First-principles data

r²SCAN ΔSCF on r²SCAN+rVV10 geometries predicts that a surface Si atom (bonded to 3 N, and to F of the adsorbate; 0.2 Å below the adsorbate-free surface's top heavy atom) beside reacted CF4 (split into CF2 (on N) and 2 × F (on Si)) on pristine (0001) facet of β-phase Si3N4 (adsorption density 0.67 nm⁻²) (remark: its lab check passed, but had no case like this; the surface is metastable, as it has a lower form; other products may be lower) has an EB(Si 2p3/2) (adsorbate-free surface E_vac = 0, calibrated to one experimental line) of 106.71 eV, a ΔEB(Si 2p3/2) relative to the substrate line of -0.10 eV, a Si 2p3/2 CLS in the initial-state approximation, relative to the substrate peak of -0.45 eV and a Si 2p3/2 final-state shift vs. the substrate line of 0.35 eV.